AuTe2Cl [Cmcm], temperature: 300, doping: 20 by a constant relaxation time in r2SCAN with spin-orbit coupling => Seebeck coefficient at room temperature and an electron concentration of 10²⁰ cm⁻³ in the constant relaxation time approximation -8 μV/K, CRTA Seebeck coefficient α at a p-type carrier density of 10²⁰ cm⁻³ and 300 K 7 μV/K
hafnium oxysulfide [R-3m], temperature: 300, doping: 20 by a constant relaxation time in r2SCAN with spin-orbit coupling => Seebeck coefficient at room temperature and an electron concentration of 10²⁰ cm⁻³ in the constant relaxation time approximation -279 μV/K, CRTA Seebeck coefficient α at a p-type carrier density of 10²⁰ cm⁻³ and 300 K 237 μV/K